- UNa₃F₈ in I4/mmm: r²SCAN+U energy of formation -3.4 eV per atom
- CsGdZnSe3 in Cmcm: r²SCAN+rVV10 energy of formation -1.6 eV per atom